HSE06 hybrid DFT predicts that Fe substituting for Cu in ZrCuGa (space group Pnma) (1 in 8) (remark: doubtful: this method may have relaxed the cell to another structure than the given one) has a DOS within ~0.4 eV of EF of 0.321 states/eV per atom.
r2SCAN meta-GGA gives Pd-site Be (BePd) (site 2 of 2) in TiAl3-type InPd₃ (space group No. 139) (substitution level 1/24) a DOS within ~0.4 eV of EF of 0.378 states/eV per atom.
HSE06 hybrid DFT gives a neutral Zn vacancy (VZn) in Pt₂RhZn (space group No. 65) (supercell size: 32 atoms) a DOS within ~0.4 eV of EF of 0.589 states/eV per atom.
OFR2 predicts that Cu₃La₂MgZn₄ (space group No. 115) has a DOS within ~0.4 eV of EF of 0.726 states/eV per atom.
optB88-vdW predicts that B-site Ga (GaB) in B₂CuRh₅Sc₂ (space group No. 127) (substitution level 1/8) has a DOS within ~0.4 eV of EF of 0.503 states/eV per atom.
HSE06 hybrid DFT gives Au-site In (InAu) (5-fold site) in Al₄Au₂SiY (space group No. 129) (substitution level 1/8) a DOS within ~0.4 eV of EF of 0.172 states/eV per atom.
DFT (PBEsol) predicts that Ir2RhGa4 (space group I4/mmm) has a DOS within ~0.4 eV of EF of 0.434 states/eV per atom.
r2SCAN meta-GGA gives C-site B (BC) (next to 3 Mo and 3 Ti) in C₂Mo₃N₂Ti (space group No. 156) (substitution level 1/8) a DOS within ~0.4 eV of EF of 0.329 states/eV per atom, a spin polarization around the Fermi energy of -4.39 %, a net μ_spin per cell of 3.651 μB and a largest atomic spin magnetic moment of 0.523 μB.